1. SiH3SiH2SiH2* dissociation to SiH3SiH2* and SiH2* on the mixed Ni/Si termination of NiSi(010) (b < a < c setting): harmonic transition-state theory on RPBE//rev-vdW-DF2 (remark: an adsorbate has partly split; the barrier may be far too high, as the path may not begin at the reactant's lowest pose) log10 of the forward rate constant in s⁻¹ (200 °C) 6.5, log10 of the forward rate constant in s⁻¹ (300 °C) 7.7, log10 of the forward rate constant in s⁻¹ (400 °C) 8.5
2. the reaction CH3OH* → CH3* + OH* on Rh(111) precovered with 1.9 (Cp) per nm², 1.57 nm² cell: harmonic transition-state theory on r2SCAN+rVV10//rev-vdW-DF2 (remark: the same calculation in rev-vdW-DF2 missed its lab check on clean surfaces' barriers; a lower path, on which other bonds change too, may exist; the slab's lower magnetic state isn't used) log10 of the forward rate constant in s⁻¹ (200 °C) -8.7, log10 of the forward rate constant in s⁻¹ (300 °C) -5.1, log10 of the forward rate constant in s⁻¹ (400 °C) -2.5, log10 of the backward rate constant in s⁻¹ (300 °C, per site at unit coverages) -8.0, log10 of the reaction probability per collision from the gas (300 °C, if the layer doesn't block it) -15.1